Simulation summary

crystal & theory & energy change from the start [eV] \\
\hline
Si: the Si(001) surface with 1 Al and 3 N added, structure f159b1 & r2SCAN & -4.85 \\